Simulation summary

vdW-DF predicts that hexagonal BaCuP (P63/mmc, hexagonal) has a cell volume per atom of 25.2 Å^3/atom.
DFT (PBE) gives B3 aluminum phosphide (+1.2% uniaxial strain along [110]) a lowest zone-center optical phonon frequency (negative if imaginary) of 423.5 1/cm.